Relaxed structures from a DFT study of these cases:
- an N vacancy with added H near the interface of Si3N4 on the polar faces of Al0.25Ga0.75N
- an N vacancy near the interface of Si3N4 on the polar faces of Al0.25Ga0.75N

They can include metastable forms and reference structures, such as a clean host or a free molecule. Learned potentials proposed many of the starting structures, and made any amorphous part.

A periodic cell (Al20Ga55H22N145Si50, charge +4), relaxed in r2SCAN:
292
Lattice="11.4786 0 0 -0.4415 11.4701 0 -0.3003 -0.2072 23.7841" pbc="T T T"
H 7.272 10.287 0.035
N 10.193 1.2 0.476
N 0.039 6.633 0.548
N 9.173 4.409 0.689
N 6.989 1.981 0.797
N 3.831 2.716 0.837
N 0.748 3.523 0.842
N 6.09 5.028 0.775
N 2.127 8.899 0.841
N 10.56 9.677 0.829
N 4.302 11.081 0.781
N 8.303 7.37 0.941
N 5.248 8.045 0.927
N 1.634 0.418 0.959
N 3.099 5.805 0.975
N 7.465 10.416 1.019
Ga 8.744 2.496 1.227
Al 0.401 1.68 1.346
Ga 10.138 7.856 1.331
Al 9.247 10.969 1.303
Ga 6.533 0.275 1.412
Ga 3.36 0.895 1.429
Ga 5.684 3.189 1.388
Ga 10.952 4.873 1.394
Ga 7.834 5.569 1.449
Al 4.766 6.271 1.446
Ga 1.788 7.053 1.365
Al 0.839 10.187 1.403
Ga 2.574 4.091 1.45
Ga 3.9 9.332 1.49
Ga 6.988 8.629 1.56
N 9.227 10.938 3.237
N 0.355 1.756 3.272
N 8.789 2.513 3.255
N 10.966 4.846 3.317
N 10.097 7.842 3.318
N 0.858 10.076 3.326
N 6.526 0.205 3.375
N 3.491 0.953 3.385
N 5.659 3.32 3.36
N 2.573 4.052 3.408
N 7.827 5.549 3.395
N 4.825 6.33 3.382
N 1.732 7.115 3.379
N 3.895 9.321 3.427
N 6.952 8.611 3.489
Ga 1.683 0.447 3.89
Ga 10.098 1.244 3.924
Ga 6.996 2.014 3.904
Ga 0.804 3.515 3.949
Ga 9.209 4.277 3.928
Al 3.038 5.826 3.894
Ga 10.548 9.656 3.908
Ga 7.458 10.446 3.947
Ga 3.899 2.751 3.968
Al 6.079 5.051 3.957
Ga -0.027 6.605 3.972
Ga 8.334 7.34 3.977
Al 5.205 8.078 4.001
Al 2.134 8.858 3.983
Ga 4.342 11.144 4.017
N 2.996 5.842 5.846
N 1.693 0.463 5.888
N 10.101 1.226 5.895
N 6.989 1.959 5.902
N 3.89 2.747 5.928
N 0.773 3.543 5.922
N 9.258 4.29 5.906
N 6.094 5.035 5.862
N 5.178 8.13 5.906
N 2.159 8.855 5.902
N 10.54 9.659 5.887
N 7.423 10.467 5.93
N -0.027 6.555 5.953
N 8.332 7.359 6.002
N 4.369 11.13 5.989
Ga 7.862 5.502 6.428
Ga 6.94 8.68 6.432
Al 6.539 0.224 6.508
Ga 3.45 0.963 6.536
Ga 0.39 1.738 6.534
Ga 8.762 2.486 6.488
Ga 5.659 3.242 6.503
Ga 2.567 4.047 6.492
Al 10.988 4.795 6.506
Ga 4.761 6.312 6.486
Al 1.729 7.096 6.469
Ga 10.162 7.886 6.476
Al 3.879 9.377 6.505
Ga 0.839 10.157 6.524
Ga 9.217 10.925 6.517
N 6.539 0.215 8.439
N 10.992 4.795 8.425
N 7.821 5.538 8.443
N 1.725 7.099 8.378
N 3.917 9.333 8.416
N 3.426 0.996 8.523
N 0.421 1.7 8.53
N 8.76 2.501 8.454
N 5.629 3.278 8.484
N 2.609 4.005 8.475
N 4.823 6.312 8.473
N 10.104 7.915 8.521
N 6.936 8.636 8.492
N 0.842 10.194 8.526
N 9.217 10.919 8.493
Ga 8.308 7.354 8.555
Ga 9.214 4.297 8.99
Al 6.084 5.021 9.001
Ga -0.025 6.592 8.997
Al 5.191 8.08 8.98
Ga 7.444 10.441 9.04
Ga 4.308 11.14 9.042
Al 1.725 0.46 9.148
Ga 10.1 1.241 9.087
Ga 6.981 2.004 9.058
Al 3.892 2.752 9.071
Ga 0.849 3.51 9.109
Ga 3.012 5.802 9.055
Ga 2.144 8.862 9.085
Ga 10.563 9.723 9.167
N 9.201 4.319 10.935
N 6.09 4.986 10.915
N 0.01 6.64 10.941
N 5.176 8.065 10.904
N 10.083 1.291 11.046
N 3.888 2.762 10.988
N 2.97 5.825 11.021
N 7.476 10.427 11.048
N 4.283 11.043 11.01
N 1.713 0.475 11.098
N 7.05 1.994 11.052
N 0.812 3.503 11.126
N 2.163 8.806 11.075
N 10.577 9.818 11.219
Ga 10.986 4.863 11.531
Ga 6.456 0.224 11.599
Al 8.809 2.546 11.565
Ga 5.628 3.174 11.633
Ga 4.751 6.24 11.552
Ga 6.712 8.841 11.559
Al 3.874 9.288 11.604
Ga 3.494 0.979 11.7
Al 0.362 1.717 11.655
Ga 7.749 5.26 11.68
Al 1.726 7.056 11.675
Ga 10.522 8.04 11.74
Ga 2.59 4.045 11.788
Ga 9.161 11.073 11.83
Ga 1.02 10.188 11.899
H 0.217 1.483 13.223
H 3.845 1.142 13.292
N 6.138 -0.007 13.427
N 8.942 2.982 13.36
N 10.818 5.206 13.448
N 8.109 5.796 13.434
N 5.049 6.058 13.43
N 6.977 8.244 13.395
N 1.394 7.171 13.532
N 10.022 7.812 13.497
N 4.059 8.678 13.546
N 2.941 4.286 13.65
N 5.566 3.134 13.694
N 9.037 0.03 13.822
N 1.584 9.852 13.811
H 6.536 3.358 13.942
H -0.004 4.517 13.886
Si 9.2 4.575 13.938
H 6.994 9.157 13.865
Si 8.465 7.382 14.027
H 4.275 9.597 13.973
Si 5.377 7.54 14.096
Si 4.543 4.61 14.222
Si -0.167 6.805 14.163
H 0.444 2.642 14.309
Si 2.367 8.36 14.34
Si 5.526 1.329 14.428
H 9.348 11.036 14.405
Si 6.978 11.298 14.548
Si 8.835 1.789 14.585
N 0.54 3.409 14.985
N 7.24 1.458 15.137
Si 2.168 3.901 15.129
Si 0.888 10.625 15.113
N 1.514 0.824 15.365
N 10.66 10.66 15.519
N 9.201 4.346 15.592
N 3.384 2.735 15.681
N 5.689 7.67 15.749
N 8.46 7.859 15.685
N 6.607 10.165 15.742
N 4.641 0.442 15.751
N 10.093 1.86 15.764
N 4.712 4.836 15.932
N -0.385 6.791 15.874
Si 10.622 3.472 16.045
N 2.808 8.046 15.993
Si -0.11 0.818 16.149
Si 3.009 1.184 16.148
H 9.016 5.104 16.239
N 1.947 5.263 16.235
Si 7.041 8.591 16.337
N 1.274 10.016 16.731
Si 4.541 3.343 16.846
Si 9.809 7.589 16.772
Si 4.359 7.929 16.772
Si 5.255 10.863 16.789
H 6.437 2.078 16.936
Si 0.507 5.747 17.035
Si 3.44 5.393 17.058
Si -0.378 10.206 17.153
N 4.237 9.573 17.375
N 11.074 4.22 17.474
Si 2.493 9.174 17.473
N 5.688 2.355 17.574
H 6.812 6.044 17.693
N 2.579 1.363 17.782
N 10.281 8.925 17.785
N -0.153 0.322 17.854
N 9.389 6.431 17.934
N 4.059 6.699 17.948
N 6.836 0.109 18.011
N 3.483 4 18.038
N 7.083 8.767 18.016
H 2.039 0.621 18.203
N 0.6 6.761 18.44
H 8.695 2.155 18.619
Si 7.92 5.989 18.662
Si 2.67 2.733 18.804
Si 7.365 10.369 18.75
Si 10.058 3.886 18.931
Si 5.891 1.278 19.019
N 9.648 2.21 18.968
N 8.357 4.428 19.203
Si 10.563 6.514 19.236
N 2.101 8.856 19.187
Si 10.358 0.69 19.289
N 8.973 10.678 19.352
Si 10.1 9.301 19.508
Si 6.497 8.123 19.6
Si 4.275 6.273 19.693
N 4.972 -0.074 19.805
N 1.304 3.032 19.83
Si 1.602 7.273 19.808
N 10.936 4.983 19.934
N 3.838 2.289 19.953
N 5.422 4.9 20.012
N 2.562 5.863 20.122
N 7.496 6.86 20.108
N 4.885 7.924 20.123
N 6.41 2.473 20.228
N 9.888 7.773 20.167
N 6.638 9.755 20.179
Si 7.113 4.042 20.306
N 2.137 0.326 20.356
N -0.035 9.895 20.444
Si 1.711 10.072 20.442
Si 1.131 4.656 20.483
Si 4.899 3.366 20.617
Si 3.772 0.735 20.654
Si 4.772 9.735 20.669
Si 1.123 1.597 20.917
N 10.984 0.936 20.998
H -0.396 10.706 20.966
Si 8.693 7.375 21.338
N 0.699 7.373 21.412
H 0.158 8.238 21.374
N 3.129 9.881 21.531
Si 7.255 10.099 21.785
N 8.361 0.288 22.011
N 7.345 4.324 22.041
N 0.776 4.834 22.192
N 9.546 6.033 22.222
N 8.202 8.75 22.185
H 7.551 0.844 22.313
N 4.069 0.944 22.33
N 4.504 3.648 22.268
N 5.523 10.145 22.267
Si 9.799 1.259 22.375
N 1.664 2.296 22.401
N 10.104 3.039 22.381
H 5.464 6.146 22.4
Si -0.164 6.245 22.506
Si 8.955 4.407 22.693
Si 5.761 4.755 22.801
Si 4.044 10.83 22.815
Si 3.419 2.414 22.9
Si 0.366 3.352 22.9
H 1.904 8.673 23.603
H 10.205 9.441 23.588
H 7.94 7.323 23.713
H 4.99 7.901 23.69

A periodic cell (Al20Ga55H22N145Si50, charge +4), relaxed in r2SCAN:
292
Lattice="11.4786 0 0 -0.4415 11.4701 0 -0.3003 -0.2072 23.7841" pbc="T T T"
H 7.276 10.293 0.034
N 10.194 1.202 0.477
N 0.039 6.634 0.547
N 9.173 4.41 0.69
N 6.99 1.983 0.799
N 3.831 2.718 0.838
N 0.748 3.525 0.843
N 6.09 5.03 0.775
N 2.128 8.901 0.84
N 10.561 9.679 0.828
N 4.303 11.083 0.781
N 8.304 7.371 0.941
N 5.25 8.047 0.926
N 1.636 0.42 0.96
N 3.101 5.808 0.974
N 7.467 10.418 1.019
Ga 8.745 2.498 1.227
Al 0.402 1.683 1.346
Ga 10.14 7.858 1.331
Al 9.249 10.971 1.303
Ga 6.534 0.277 1.411
Ga 3.362 0.897 1.429
Ga 5.684 3.192 1.389
Ga 2.575 4.094 1.449
Ga 10.952 4.875 1.394
Ga 7.834 5.571 1.449
Al 4.768 6.273 1.445
Ga 1.789 7.055 1.363
Al 0.84 10.188 1.403
Ga 3.902 9.334 1.489
Ga 6.99 8.632 1.557
N 9.23 10.942 3.236
N 0.357 1.76 3.272
N 8.792 2.517 3.256
N 10.968 4.849 3.318
N 10.1 7.845 3.317
N 0.861 10.078 3.326
N 6.529 0.209 3.374
N 3.494 0.957 3.385
N 5.662 3.325 3.361
N 2.576 4.056 3.408
N 7.829 5.553 3.396
N 4.829 6.334 3.381
N 1.736 7.119 3.378
N 3.898 9.325 3.425
N 6.956 8.614 3.486
Ga 1.686 0.451 3.888
Ga 10.101 1.247 3.923
Ga 6.999 2.018 3.903
Ga 0.809 3.519 3.948
Ga 9.211 4.281 3.929
Al 3.043 5.831 3.894
Ga 10.551 9.66 3.907
Ga 7.46 10.45 3.945
Ga 3.902 2.755 3.968
Al 6.082 5.056 3.959
Ga -0.023 6.609 3.971
Ga 8.337 7.345 3.976
Al 5.208 8.082 3.999
Al 2.138 8.862 3.982
Ga 4.345 11.148 4.016
N 3.003 5.848 5.846
N 1.697 0.467 5.885
N 10.104 1.231 5.895
N 6.992 1.965 5.901
N 3.895 2.754 5.927
N 0.78 3.548 5.921
N 9.263 4.295 5.91
N 6.099 5.043 5.867
N 5.182 8.135 5.9
N 2.164 8.859 5.901
N 10.543 9.663 5.887
N 7.427 10.473 5.925
N -0.02 6.56 5.953
N 8.337 7.364 6.001
N 4.372 11.135 5.988
Ga 7.867 5.51 6.428
Ga 6.942 8.687 6.433
Al 6.543 0.228 6.507
Ga 3.454 0.969 6.533
Ga 0.394 1.742 6.531
Ga 8.765 2.489 6.485
Ga 5.663 3.248 6.502
Ga 2.574 4.055 6.493
Al 10.996 4.8 6.502
Ga 4.766 6.324 6.491
Al 1.737 7.102 6.469
Ga 10.166 7.89 6.474
Al 3.885 9.381 6.505
Ga 0.844 10.162 6.521
Ga 9.218 10.929 6.516
N 6.543 0.221 8.435
N 11.003 4.799 8.422
N 1.736 7.103 8.38
N 3.924 9.337 8.414
N 3.428 1.006 8.518
N 0.425 1.706 8.528
N 8.765 2.505 8.455
N 5.634 3.286 8.485
N 2.619 4.017 8.478
N 7.831 5.545 8.457
N 4.833 6.327 8.479
N 10.112 7.918 8.523
N 6.941 8.643 8.474
N 0.848 10.199 8.521
N 9.218 10.923 8.49
Ga 8.312 7.367 8.556
Ga 9.229 4.298 8.972
Al 6.085 5.029 8.997
Ga -0.014 6.597 8.991
Al 5.206 8.096 9.002
Ga 7.443 10.439 9.048
Ga 4.309 11.147 9.035
Al 1.729 0.464 9.145
Ga 10.105 1.242 9.085
Ga 6.983 2.007 9.056
Al 3.898 2.758 9.071
Ga 0.861 3.513 9.105
Ga 3.027 5.814 9.065
Ga 2.153 8.87 9.084
Ga 10.569 9.731 9.158
N 9.232 4.321 10.935
N 6.1 4.994 10.92
N 0.025 6.638 10.937
N 5.193 8.095 10.915
N 10.087 1.296 11.045
N 3.894 2.77 10.988
N 2.996 5.84 11.036
N 7.469 10.437 11.036
N 4.274 11.055 10.994
N 1.71 0.478 11.09
N 7.052 2.002 11.052
N 0.828 3.506 11.127
N 2.164 8.812 11.074
N 10.58 9.824 11.21
Ga 11.014 4.865 11.527
Ga 6.451 0.221 11.583
Al 8.809 2.537 11.566
Ga 5.63 3.171 11.642
Ga 7.784 5.272 11.586
Ga 4.78 6.273 11.572
Al 3.882 9.295 11.598
Ga 3.49 0.981 11.7
Al 0.368 1.718 11.651
Al 1.736 7.064 11.676
Ga 10.525 8.045 11.706
Ga 6.721 8.872 11.672
Ga 2.608 4.056 11.787
Ga 9.15 11.067 11.814
Ga 1.025 10.192 11.898
H 0.216 1.503 13.221
H 3.787 1.131 13.285
N 6.104 -0.036 13.404
N 8.924 2.952 13.371
N 10.773 5.203 13.444
N 9.993 7.771 13.447
N 6.98 8.218 13.38
N 8.068 5.766 13.484
N 5.131 6.044 13.457
N 1.374 7.165 13.53
N 4.054 8.661 13.539
N 5.557 3.117 13.705
N 2.939 4.311 13.653
N 9.032 -0.008 13.808
H 7.103 5.59 13.816
N 1.582 9.841 13.81
H -0.046 4.509 13.895
H 6.533 3.308 13.957
Si 9.214 4.516 13.97
Si 8.428 7.536 14.02
H 4.265 9.586 13.958
Si 5.449 7.594 14.068
Si 4.536 4.614 14.233
Si -0.188 6.804 14.159
H 0.435 2.643 14.302
Si 2.37 8.349 14.338
Si 5.546 1.295 14.437
H 9.34 10.989 14.386
Si 6.957 11.199 14.499
Si 8.827 1.72 14.577
N 0.523 3.42 14.971
N 7.237 1.393 15.108
Si 2.157 3.905 15.127
Si 0.891 10.615 15.114
N 1.505 0.818 15.361
N 10.662 10.638 15.521
N 9.187 4.326 15.62
N 3.362 2.739 15.682
N 5.696 7.656 15.747
N 8.468 7.891 15.693
N 4.634 0.443 15.753
N 10.089 1.839 15.752
N 6.579 10.171 15.77
N 4.712 4.829 15.94
N -0.399 6.789 15.868
N 2.807 8.04 15.992
Si -0.115 0.798 16.146
Si 3.001 1.183 16.143
Si 10.617 3.447 16.056
H 9.052 5.113 16.249
N 1.942 5.263 16.236
Si 7.027 8.605 16.326
N 1.281 10.014 16.734
Si 4.527 3.336 16.847
Si 9.805 7.594 16.778
Si 4.364 7.923 16.76
Si 5.257 10.865 16.796
H 6.428 2.073 16.94
Si 0.501 5.744 17.032
Si 3.435 5.392 17.063
Si -0.37 10.196 17.159
N 4.237 9.567 17.373
N 11.073 4.211 17.474
Si 2.499 9.168 17.474
N 5.679 2.352 17.574
H 6.807 6.038 17.692
N 2.576 1.36 17.78
N 10.289 8.919 17.794
N -0.155 0.315 17.853
N 9.385 6.425 17.931
N 4.055 6.699 17.947
N 6.835 0.116 18.024
N 3.474 3.998 18.04
N 7.082 8.766 18.015
H 2.052 0.611 18.209
N 0.595 6.756 18.437
H 8.683 2.15 18.647
Si 7.915 5.986 18.662
Si 2.663 2.729 18.804
Si 7.362 10.367 18.75
Si 10.053 3.882 18.933
Si 5.888 1.276 19.024
N 9.647 2.205 18.963
N 8.354 4.426 19.204
Si 10.559 6.511 19.235
N 2.096 8.852 19.189
Si 10.356 0.684 19.288
N 8.971 10.674 19.354
Si 10.097 9.299 19.514
Si 6.494 8.123 19.594
Si 4.272 6.274 19.691
N 4.966 -0.076 19.808
N 1.297 3.028 19.83
Si 1.598 7.271 19.806
N 10.932 4.98 19.933
N 3.832 2.288 19.955
N 5.418 4.899 20.012
N 2.558 5.86 20.119
N 7.491 6.858 20.107
N 4.882 7.923 20.123
N 6.404 2.474 20.23
N 9.883 7.768 20.167
N 6.635 9.753 20.18
Si 7.108 4.043 20.307
N 2.133 0.323 20.357
Si 1.708 10.069 20.445
Si 1.128 4.654 20.482
N -0.038 9.891 20.452
Si 4.893 3.367 20.616
Si 3.767 0.734 20.656
Si 4.77 9.733 20.669
Si 1.119 1.594 20.918
N 10.98 0.933 20.999
H -0.398 10.704 20.972
Si 8.688 7.372 21.337
N 0.696 7.37 21.41
H 0.156 8.236 21.373
N 3.127 9.879 21.534
Si 7.253 10.096 21.784
N 8.359 0.285 22.013
N 7.342 4.325 22.041
N 0.774 4.833 22.191
N 9.544 6.031 22.222
N 8.2 8.747 22.185
H 7.549 0.841 22.316
N 4.065 0.943 22.331
N 4.501 3.649 22.268
N 5.521 10.144 22.268
Si 9.797 1.258 22.375
N 1.661 2.295 22.401
N 10.102 3.038 22.381
H 5.46 6.146 22.399
Si -0.167 6.244 22.505
Si 8.953 4.406 22.694
Si 5.758 4.756 22.8
Si 4.043 10.829 22.815
Si 3.417 2.414 22.9
Si 0.364 3.351 22.9
H 1.905 8.676 23.602
H 10.206 9.442 23.587
H 7.942 7.324 23.712
H 4.992 7.903 23.688

A periodic cell (Al20Ga55H22N145Si50, charge +4), relaxed in r2SCAN:
292
Lattice="11.4786 0 0 -0.4415 11.4701 0 -0.3003 -0.2072 23.7841" pbc="T T T"
H 7.268 10.295 0.032
N 10.191 1.199 0.475
N 0.036 6.632 0.549
N 9.171 4.407 0.689
N 6.986 1.982 0.795
N 3.829 2.715 0.837
N 0.745 3.522 0.842
N 6.087 5.029 0.774
N 2.122 8.899 0.841
N 10.556 9.677 0.829
N 4.301 11.081 0.779
N 8.3 7.37 0.939
N 5.245 8.045 0.924
N 1.631 0.417 0.96
N 3.096 5.806 0.972
N 7.462 10.417 1.017
Ga 8.741 2.496 1.226
Al 0.398 1.68 1.347
Ga 10.135 7.856 1.331
Al 9.244 10.969 1.302
Ga 6.53 0.277 1.411
Ga 3.358 0.894 1.428
Ga 5.681 3.19 1.388
Ga 2.572 4.093 1.449
Ga 10.95 4.872 1.395
Ga 7.831 5.57 1.447
Al 4.763 6.272 1.445
Ga 1.786 7.053 1.365
Al 0.835 10.186 1.404
Ga 3.897 9.333 1.488
Ga 6.984 8.63 1.556
N 9.223 10.94 3.235
N 0.351 1.758 3.272
N 8.785 2.516 3.254
N 10.962 4.848 3.317
N 10.094 7.843 3.318
N 0.854 10.077 3.327
N 6.522 0.208 3.373
N 3.488 0.956 3.384
N 5.656 3.323 3.358
N 2.57 4.055 3.407
N 7.823 5.551 3.393
N 4.822 6.333 3.379
N 1.729 7.117 3.38
N 3.891 9.323 3.424
N 6.949 8.613 3.484
Ga 1.68 0.449 3.888
Ga 10.094 1.246 3.923
Ga 6.992 2.017 3.903
Ga 0.802 3.518 3.948
Ga 9.205 4.28 3.928
Al 3.036 5.829 3.896
Ga 10.544 9.658 3.908
Ga 7.453 10.449 3.944
Ga 3.896 2.754 3.967
Al 6.075 5.055 3.957
Ga -0.031 6.607 3.973
Ga 8.329 7.343 3.976
Al 5.202 8.08 3.998
Al 2.131 8.86 3.983
Ga 4.338 11.146 4.016
N 2.994 5.847 5.847
N 1.688 0.466 5.885
N 10.095 1.23 5.894
N 6.983 1.965 5.9
N 3.887 2.753 5.925
N 0.77 3.548 5.921
N 9.254 4.295 5.906
N 6.09 5.042 5.862
N 5.174 8.134 5.899
N 2.155 8.857 5.902
N 10.534 9.662 5.889
N 7.418 10.472 5.925
N -0.031 6.558 5.957
N 8.328 7.363 5.999
N 4.364 11.134 5.986
Ga 7.857 5.508 6.428
Ga 6.934 8.686 6.432
Al 6.534 0.229 6.507
Ga 3.447 0.968 6.532
Ga 0.385 1.742 6.529
Ga 8.756 2.491 6.486
Ga 5.655 3.249 6.504
Ga 2.565 4.052 6.491
Al 10.984 4.797 6.505
Ga 4.76 6.321 6.491
Al 1.727 7.1 6.47
Ga 10.155 7.888 6.474
Al 3.877 9.38 6.504
Ga 0.836 10.16 6.52
Ga 9.208 10.929 6.515
N 6.533 0.223 8.434
N 10.988 4.797 8.428
N 7.819 5.545 8.445
N 1.721 7.102 8.383
N 3.913 9.338 8.413
N 3.419 1.005 8.515
N 0.415 1.705 8.525
N 8.753 2.509 8.452
N 5.625 3.288 8.485
N 2.607 4.012 8.474
N 4.823 6.325 8.478
N 10.098 7.917 8.533
N 6.931 8.644 8.473
N 0.837 10.197 8.524
N 9.206 10.925 8.493
Ga 8.297 7.362 8.557
Ga 9.207 4.302 8.991
Al 6.08 5.031 9.008
Ga -0.028 6.592 8.987
Al 5.196 8.095 9
Ga 7.429 10.44 9.047
Ga 4.3 11.148 9.036
Al 1.72 0.466 9.139
Ga 10.092 1.249 9.08
Ga 6.973 2.01 9.058
Al 3.89 2.758 9.07
Ga 0.85 3.511 9.105
Ga 3.018 5.809 9.059
Ga 2.144 8.868 9.082
Ga 10.555 9.733 9.151
N 9.198 4.327 10.939
N 6.091 4.999 10.924
N 5.183 8.098 10.91
N 10.076 1.302 11.038
N 3.886 2.77 10.984
N 2.978 5.832 11.023
N 0.006 6.629 10.95
N 7.454 10.439 11.036
N 4.264 11.057 10.996
N 1.699 0.477 11.081
N 7.043 2.005 11.053
N 0.816 3.502 11.127
N 2.156 8.809 11.076
N 10.563 9.823 11.233
Ga 10.985 4.844 11.526
Ga 6.439 0.23 11.585
Al 0.357 1.714 11.649
Al 8.8 2.555 11.563
Ga 5.623 3.184 11.64
Ga 4.763 6.274 11.565
Al 3.88 9.298 11.596
Ga 3.48 0.987 11.703
Ga 7.746 5.282 11.685
Al 1.741 7.057 11.675
Ga 10.542 8.042 11.679
Ga 6.714 8.867 11.672
Ga 2.599 4.05 11.788
Ga 9.124 11.089 11.803
Ga 1.035 10.201 11.892
H 0.215 1.474 13.218
H 3.738 1.125 13.282
N 6.105 -0.003 13.412
N 8.955 2.978 13.363
N 8.208 5.82 13.412
N 5.048 6.08 13.441
N 6.985 8.23 13.382
N 10.843 5.221 13.452
N 1.423 7.169 13.539
N 10.053 7.874 13.542
N 4.075 8.696 13.54
N 5.561 3.134 13.705
N 2.94 4.295 13.651
N 9.03 0.014 13.795
N 1.577 9.834 13.809
H 6.532 3.362 13.945
H 0.024 4.521 13.894
Si 9.227 4.566 13.947
H 4.298 9.622 13.949
Si 8.36 7.416 14.028
H 10.235 8.8 13.956
Si 5.459 7.588 14.059
Si 4.543 4.637 14.221
Si -0.086 6.748 14.207
H 0.447 2.636 14.298
Si 2.415 8.367 14.338
H 9.337 11.03 14.376
Si 5.568 1.329 14.452
Si 6.961 11.22 14.5
Si 8.833 1.757 14.568
N 0.538 3.408 14.969
N 7.252 1.415 15.117
Si 2.172 3.893 15.126
Si 0.918 10.616 15.12
N 1.514 0.815 15.368
N 10.678 10.614 15.503
N 9.213 4.336 15.598
N 10.098 1.836 15.747
N 3.376 2.735 15.686
N 5.71 7.661 15.741
N 8.482 7.879 15.683
N 4.649 0.451 15.758
N 6.597 10.181 15.768
N 4.709 4.836 15.935
N -0.374 6.782 15.889
Si 10.627 3.448 16.045
N 2.824 8.041 15.992
Si -0.114 0.79 16.137
Si 3.014 1.182 16.15
H 9.043 5.098 16.246
N 1.944 5.258 16.233
Si 7.04 8.609 16.316
N 1.295 10.009 16.737
Si 4.538 3.344 16.846
Si 9.807 7.578 16.785
Si 4.383 7.923 16.759
Si 5.27 10.868 16.796
H 6.443 2.086 16.947
Si 3.441 5.395 17.057
Si 0.513 5.724 17.055
Si -0.359 10.184 17.156
N 4.252 9.569 17.374
N 11.079 4.199 17.475
Si 2.517 9.164 17.478
N 5.689 2.361 17.579
H 6.816 6.032 17.687
N -0.157 0.301 17.839
N 2.578 1.36 17.782
N 10.295 8.909 17.789
N 9.393 6.414 17.936
N 4.061 6.7 17.946
N 6.844 0.12 18.026
N 3.479 4.002 18.039
N 7.092 8.766 18.008
H 2.053 0.613 18.211
N 0.603 6.746 18.45
H 8.699 2.138 18.605
Si 7.918 5.976 18.662
Si 7.368 10.366 18.748
Si 2.671 2.732 18.803
Si 10.057 3.872 18.934
Si 5.894 1.277 19.025
N 9.65 2.196 18.959
N 8.358 4.417 19.206
Si 10.564 6.502 19.243
N 2.104 8.847 19.189
Si 10.36 0.677 19.284
N 8.978 10.667 19.351
Si 10.103 9.292 19.511
Si 6.501 8.12 19.588
Si 4.279 6.271 19.69
N 4.972 -0.078 19.806
N 1.305 3.027 19.831
Si 1.606 7.267 19.814
N 10.935 4.97 19.936
N 3.839 2.286 19.952
N 5.424 4.896 20.012
N 2.567 5.858 20.126
N 7.497 6.855 20.103
N 4.889 7.921 20.12
N 6.409 2.469 20.236
N 9.889 7.764 20.168
N 6.64 9.75 20.176
Si 7.112 4.037 20.309
N 2.138 0.321 20.354
N -0.031 9.888 20.444
Si 1.715 10.067 20.442
Si 1.134 4.65 20.486
Si 4.898 3.365 20.618
Si 3.772 0.732 20.653
Si 4.776 9.73 20.666
Si 1.123 1.592 20.916
N 10.984 0.931 20.994
H -0.392 10.7 20.966
Si 8.69 7.368 21.337
N 0.699 7.368 21.415
H 0.16 8.233 21.377
N 3.131 9.877 21.531
Si 7.256 10.093 21.782
N 8.362 0.281 22.008
N 7.343 4.324 22.042
N 0.776 4.83 22.194
N 9.546 6.028 22.221
N 8.203 8.744 22.184
H 7.551 0.837 22.309
N 4.068 0.942 22.329
N 4.5 3.648 22.268
N 5.525 10.142 22.265
Si 9.799 1.255 22.373
N 1.662 2.291 22.401
N 10.102 3.035 22.379
H 5.461 6.145 22.398
Si -0.165 6.241 22.509
Si 8.954 4.404 22.694
Si 5.758 4.755 22.8
Si 4.045 10.828 22.813
Si 3.418 2.412 22.899
Si 0.365 3.348 22.901
H 1.899 8.674 23.603
H 10.202 9.44 23.587
H 7.939 7.324 23.711
H 4.985 7.901 23.687
